{"compound": "sinoite (Si2N2O)", "system": "substitutional germanium impurity at the silicon site (Ge_Si), charge -1, spin 1/2, about C1 symmetry, nucleus: Si with 1 O at 1.64 Å and 3 N at 1.67 to 1.73 Å, 3.01 Å from the atom with the most spin", "method": "hybrid DFT (HSE06)", "remark": "this charge is never the stable one; the isotropic part lacks core polarization", "Fermi-contact hyperfine coupling a for silicon-29 [MHz]": 7.11, "silicon-29 dipolar hyperfine coupling constant (A∥ − A_iso)/2 [MHz]": -1.14}
{"compound": "gas-phase reaction Ge(NEtMe)2 → GeH(NEtMe) + MeN=CHMe", "method": "transition-state theory on PBE0-D3(BJ)", "remark": "not checked against measurements", "log10(k∞/s⁻¹) at 200 °C": -2.3, "log10(k∞/s⁻¹) at 300 °C": 0.6, "log10(k∞/s⁻¹) at 400 °C": 2.6}
{"compound": "amorphous SiO2 with 4.1 OH per nm²", "system": "surface O atom (bonded to Si, and to In of the adsorbate; 1.6 Å below the adsorbate-free surface's top heavy atom) beside the adsorbed product of the step O-H* + (O)2InMe* → (O)3In* + CH4 (earlier: InMe3 binds at O-H and loses Me as CH4, then the grafted group loses Me as CH4 to another O-H), coverage 0.69 per nm²", "method": "PBEsol ΔSCF on r²SCAN+rVV10 geometries", "remark": "its lab check passed, but had no case like this; one small patch, and a learned potential made the glass; the surface is metastable, as it has a lower form; the product may have lower forms", "O 1s XPS binding energy referred to the vacuum level of the surface before adsorption and calibrated to a single measured peak [eV]": 536.79, "O 1s core-level shift with respect to the substrate line [eV]": -1.38}
{"compound": "diamond cubic Si", "space_group": "Fd-3m", "system": "Ni on Si's site, charge -1, spin 1/2, about Cs symmetry, nucleus: Si with 4 Si at 2.35 to 2.36 Å, 3.85 Å from the atom with the most spin, mean of 2 alike", "method": "hybrid DFT (HSE06)", "remark": "not the lowest state that a search found; the ground state is unsure; the isotropic part lacks core polarization", "²⁹Si principal hyperfine coupling constant (smallest in magnitude) [MHz]": -22.2, "middle principal silicon-29 HFC value by magnitude [MHz]": -23.7, "²⁹Si principal hyperfine coupling constant of largest magnitude [MHz]": -33.2}
{"compound": "the aqueous cleavage of the Si-O bond of Si(OH)2F-OSiH3 (a cluster model of SiO2) by acid hydrolysis with H3O⁺", "system": "4 further explicit waters, etchant at 1 mol/L, associative path", "method": "ωB97M-V/SMD//B3LYP-D4", "remark": "this method missed its lab check; probably too high, as the hydronium must stay beside the bond", "ΔG‡ component at 25 °C from the electronic energy in vacuum [kJ/mol]": 14.1, "continuum solvation contribution to the Gibbs energy of activation at 25 °C [kJ/mol]": -19.0, "ZPE correction to the activation free energy at 25 °C [kJ/mol]": 12.6, "thermal enthalpy correction to ΔG‡ (excluding ZPE) at 25 °C [kJ/mol]": -8.8, "contribution of the entropy of activation to ΔG‡ at 25 °C (−TΔS‡) [kJ/mol]": 72.4}
{"compound": "cubic Laves phase Al2Lu", "system": "monocrystalline, zero surface specularity, mean over crystallographic orientations", "method": "RPBE + a Boltzmann size-effect model", "remark": "not checked against measurements; its bulk resistivity comes from a calculation that missed its lab check", "thin-film resistivity at 295 K and 5 nm thickness [μΩ·cm]": 37.4, "thin-film resistivity at 295 K and 10 nm thickness [μΩ·cm]": 30.2, "thin-film resistivity at 295 K and 20 nm thickness [μΩ·cm]": 26.5, "thin-film resistivity at 295 K and 50 nm thickness [μΩ·cm]": 24.3}
{"compound": "Pca2₁ ZrO2 with 3.12% Ca on cation sites, compensated by vacancies on 1.56% of O sites", "system": "uniform switching through the tetragonal structure, (001) film, ε_biax = -2%, one quasirandom Zr31CaO63 cell", "method": "r²SCAN+rVV10", "remark": "this method missed its lab check; real films switch at far lower fields", "ideal coercive field from the steepest point of the switching energy profile, forward [MV/cm]": 8.1, "intrinsic Ec from the steepest slope of the path (backward) [MV/cm]": 6.3}
{"compound": "isolated W atom on Ru(0001) precovered with 1/4 monolayer of S", "method": "RPBE", "remark": "the same calculation in r2SCAN+rVV10 missed its lab check on metal adatoms; the added element's arrangement is assumed", "E_ads (vs. isolated atom, negative = bound) [eV]": -5.979}
{"compound": "aqueous conversion of [Sb(OH)3] (trigonal pyramidal, singlet) to [Sb(OH)3(H2O)] (seesaw, singlet)", "system": "equation balanced using liquid H2O", "method": "ωB97M-V/SMD//B3LYP-D4 with 12 explicit outer waters and a learned potential's vibrations", "remark": "not checked against measurements; unsure by about 10 kJ/mol", "change in standard Gibbs free energy at 25 °C [kJ/mol]": 4.0}
{"compound": "elementary step AlCl3* → AlCl2* + Cl* at the Al/Co-terminated (110) surface of CoAl", "method": "RPBE//rev-vdW-DF2", "remark": "it probably has a faster way to split; DFT didn't follow the whole path", "intrinsic activation energy of the surface step, from the adsorbed reactant [eV]": 0.48, "ETS relative to the gas-phase reactant [eV]": -0.49}
{"compound": "one extra Na atom in carbon-doped silicon oxide (SiCOH) with a 1:3 methyl-to-Si ratio", "system": "mean over the most stable site of each cell", "method": "PBEsol on r²SCAN geometries", "remark": "not checked against measurements; the glass is a bond-switching model", "ε(0/+) − Ev [eV]": 4.99}
{"compound": "bare Mo(110)", "system": "C atom (bonded to 3 H and N; one of 4 alike) of intact adsorbed SiMe2(NMe2)2, coverage 0.89 per nm²", "method": "RPBE ΔSCF on r²SCAN+rVV10 geometries", "remark": "not checked against measurements; at best metastable, as a reacted form is lower", "work-function-corrected C 1s BE shift (adsorbate-free surface Φ added) relative to C bonded to 3 H and N in gas-phase Me2Si(NMe2)2 [eV]": -0.56}
{"compound": "(benzene)(1,3-cyclohexadiene)ruthenium adsorbed on amorphous Al2O3 with 7.2 OH per nm²", "system": "molecular adsorption, coverage 0.90 nm⁻²", "method": "r²SCAN+rVV10", "remark": "not checked against measurements; one small patch, and a learned potential made the glass; the surface is metastable, as it has a lower form", "binding energy to the surface (negative if bound) [eV]": -0.99}
{"compound": "indium zinc oxide (amorphous, 1 In per 2 Zn)", "system": "Zn atom (bonded to 4 O at 1.95 to 1.99 Å), quenched sample no. 1, free of defects", "method": "r²SCAN with semicore states", "remark": "such values missed their lab check; a learned potential made the glass", "C_Q (e²qQ/h) of ⁶⁷Zn [MHz]": 6.8}
{"compound": "ZrAu3", "space_group": "No. 59", "system": "averaged over crystal orientations, single-crystalline, specularity p = 0, a axis shorter than b", "method": "r²SCAN with spin–orbit coupling + a Boltzmann size-effect model", "remark": "not checked against measurements; its bulk resistivity comes from a calculation that missed its lab check", "295 K resistivity of a square nanowire, 5 nm × 5 nm cross-section [μΩ·cm]": 71.9, "295 K resistivity of a square nanowire, 10 nm × 10 nm cross-section [μΩ·cm]": 54.4, "295 K resistivity of a square nanowire, 20 nm × 20 nm cross-section [μΩ·cm]": 46.0, "295 K resistivity of a square nanowire, 50 nm × 50 nm cross-section [μΩ·cm]": 41.2}
{"compound": "β-Si3N4(10-10) slab with 0.8 HCl adsorbed per nm² of its initially bare face", "system": "surface area of 1.32 nm² per cell", "method": "HSE06//r²SCAN+rVV10", "remark": "a rebuilt layer, which a real surface needn't reach", "highest occupied state of the slab's upper half relative to the vacuum level [eV]": -5.82, "E_LUMO − E_vac for the upper half of the slab [eV]": -2.86}
{"compound": "gas-phase ion-pair formation e⁻ + GaEtCl → GaEt⁺ + Cl⁻ + e⁻", "method": "r²SCAN-D4//ωB97X-D3(BJ)", "remark": "not checked against measurements", "thermochemical onset at 0 K [eV]": 6.96}
{"compound": "gaseous TiCl4(NCMe)", "system": "name: (acetonitrile)tetrachlorotitanium", "method": "ωB97M-V//ωB97X-D3(BJ)", "weight of Cl-centered 3p orbitals in the vertical-ionization hole orbital [%]": 98, "r_rms (ionized orbital, vertical ionization) [Å]": 2.1}
{"compound": "amorphous InGaZnO4", "system": "In atom (bonded to 6 O; 3.99 Å from the defect) at an O vacancy holding two H (charge 0; as two H on metals; the missing O was bonded to 3 In and 1 Zn; nearest metals In at 2.1 Å, In at 2.3 Å, Zn at 2.3 Å, In at 2.4 Å and Zn at 2.9 Å)", "method": "DFT (r2SCAN)", "remark": "not checked against measurements; a learned potential made the glass; includes a lasting rearrangement of the glass; with the core hole its sign may differ", "initial-state ΔBE(In 1s) vs. the In mean in the defect-free film [eV]": 0.25, "In 1s binding energy shift in the initial-state approximation, relative to the same atom without the defect [eV]": 0.11}
{"compound": "an antiparallel bilayer of PtS2 on H-MoTe2 in AbA BaC stacking", "system": "sites lettered from the bottom, anions in capitals, strained to a common lattice", "method": "optB86b-vdW", "remark": "not checked against measurements; sensitive to the choice of valence shells", "spacing of the atomic planes bounding the van der Waals gap [Å]": 3.159}
{"compound": "amorphous SiO2 with an amorphous Al2O3 overlayer", "system": "Si atom (bonded to 4 O at 1.59 to 1.65 Å; 3.5 Å from the defect's centre; 2.2 Å into the amorphous SiO2 from the interface) at an O vacancy (charge 0; 1.2 Å into the amorphous Al2O3 from the interface) in a stack", "method": "r²SCAN ΔSCF on HSE06 geometries", "remark": "atoms' shifts narrowly missed their lab check; one small model of the interface; the frozen core made Si's shifts 12% too large in test molecules", "Si 2p binding energy shift with respect to the same atom without the defect [eV]": -0.19}
{"compound": "gaseous InMe2(dmae)", "system": "name: (2-dimethylaminoethoxo)dimethylindium", "method": "ωB97M-V//ωB97X-D3(BJ)", "remark": "not checked against measurements; the ion is at best metastable; a dipole-bound anion wouldn't show in this basis", "adiabatic electron affinity including structural rearrangement of the anion [eV]": -0.15}
{"compound": "single gas-phase pair of neutral Al and Te atoms", "system": "energies in the center-of-mass system, collision at zero impact parameter, lowest state found", "method": "scalar-relativistic r²SCAN", "remark": "not checked against measurements", "minimum interatomic separation R_min in a collision at 1000 eV [Å]": 0.545, "minimum interatomic separation R_min in a collision at 3000 eV [Å]": 0.3666}
{"compound": "amorphous In-Ga-Zn oxide (In:Ga:Zn = 1:2:1)", "system": "Zn atom (bonded to 4 O; 3.97 Å from the defect) at interstitial H (charge -1; as H on metal; nearest metals Zn at 1.7 Å, In at 2.0 Å, In at 2.6 Å, Zn at 3.0 Å and Ga at 3.1 Å)", "method": "DFT (r2SCAN)", "remark": "such values missed their lab check; a learned potential made the glass; usually not the lowest form at this charge; the sign means little, as η is near 1", "C_Q (e²qQ/h) of ⁶⁷Zn [MHz]": 18.2, "ηQ": 0.93}